* Zn2Ru2YC in P4/mmm: DFT-PBEsol single-crystal elastic constant C33 241.8 GPa, single-crystal elastic constant C44 64.37 GPa, free-carrier plasma energy averaged over all directions 4.074 eV, intraband plasma frequency ωp (E ∥ ab) 4.243 eV, ωp ∥ c 3.715 eV, ρ0λ averaged over transport directions 14.99 10⁻¹⁶ Ω m²
* VAlO4 in Fd-3m: PET-MAD-S 1.6 (machine-learned potential) modulus of rigidity (Hill average) 66.20 GPa, E_Hill 178.7 GPa, single-crystal elastic constant C11 323.6 GPa, single-crystal elastic constant C12 93.22 GPa, single-crystal elastic constant C13 179.8 GPa, single-crystal elastic constant C33 235.3 GPa